Q: What does r²SCAN+rVV10 give for Ga2GeTe in Pmn21?
A: The atomic volume is 26 Å³ per atom.

Q: What does DFT (r2SCAN) give for tetragonal SrSmNiO4 in #107 (remark: 4f moments left out; the magnetic order is undecided)?
A: The maximum local magnetic moment is 0.98 Bohr magnetons, the μ_0M_s is 0.00 T, the magnitude of the spin polarisation of the Fermi-level density of states is 0.00 % and the E(lowest non-FM order) − E(FM) is -3.8 meV per magnetic atom.

Task: estimate the DFT (r2SCAN) result for tetragonal ordered Sr0.5Ca0.5N2 in #123.
Answer: G-modulus 23 GPa and E 62 GPa

Task: estimate the r²SCAN+rVV10 result for monoclinic Ag2Te17 in #5.
Answer: total magnetic moment per atom 0.0 μB per atom

Task: estimate the r²SCAN+DMFT at 600 K with a fixed double counting result for cubic ScCo4Cd in #216 (double counting: fixed, bands: r2scan, kelvin: 600).
Answer: sensitivity of the electrical resistivity to a factor-of-ten decrease in the assumed scattering rate 49 %

Task: estimate the r²SCAN+rVV10 result for the (11-20) surface of YCuZn2Te4 in R3m.
Answer: surface energy 0.6 J m⁻²

Q: What does DFT (r2SCAN) give for tetragonal Cu3Ag in #129?
A: The G-modulus is 33 GPa and the E is 91 GPa.

Q: What does hybrid DFT (HSE06) give for Ga6W11Te6S22 in P-6?
A: The computed band gap E_g is 1.2 eV.

Task: estimate the DFT (r2SCAN) result for hexagonal Zr2B2N in #187.
Answer: room-temperature resistivity 26 μΩ-cm

Task: estimate the DFT (r2SCAN) result for orthorhombic OsIr in #51.
Answer: G-modulus 197 GPa and E 509 GPa

Task: estimate the HSE06, on the structure from r²SCAN+U, of the electrons alone, at long wavelengths result for Cu2V2O7 in P-1.
Answer: refractive index anisotropy (Δn) 0.145 and refraction index 2.099
In the lab, Cu2V2O7 (β, C2/c) shows a refractive index of 2.055 (at 589 nm).

Task: estimate the DFT (r2SCAN) result for rhombohedral Zr3Nb2MoC6 in #160.
Answer: total magnetic moment per atom 0.0 μB per atom